Computed values

Q: What does r2SCAN give for Pt2TiIn (Pmmn)?
A: The Pt 5d orbital occupancy per atom is 9.0, the platinum 5d band centre (filled states only, Fermi level at zero) is -3.88 eV, the Ti 3d orbital occupancy per atom is 2.8, the titanium 3d band centre (filled states only, Fermi level at zero) is -2.47 eV, the In 5s orbital occupancy per atom is 1.2 and the indium 5s band centre (filled states only, Fermi level at zero) is -7.00 eV.

Q: What does r2SCAN give for SrMo₂O₄(AsO₄)₂ (P2₁/c)?
A: The mean Bader effective charge Q_B of Sr is 1.75 e, the mean Bader effective charge Q_B of Mo is 2.83 e, the mean Bader effective charge Q_B of As is 2.86 e and the mean Bader effective charge Q_B of O is -1.09 e.

Q: What does r2SCAN give for cubic dysprosium dihydride?
A: The reflectance trough wavelength is 680 nm and the dip reflectance is 1 %.

Q: What does r²SCAN+rVV10 give for C₁₀H₇Cu₃I₂N₂S (C2/m)?
A: The zz component of the N electric-field-gradient tensor in its principal axis system is -5.48 ×10²¹ V/m², the η_Q(N) is 0.24, the absolute value of eQV_zz/h at the nitrogen nucleus is 2.71 MHz, the highest ν_NQR(N) is 2.19 MHz, the zz component of the S electric-field-gradient tensor in its principal axis system is 16.7 ×10²¹ V/m² and the η_Q(S) is 0.02.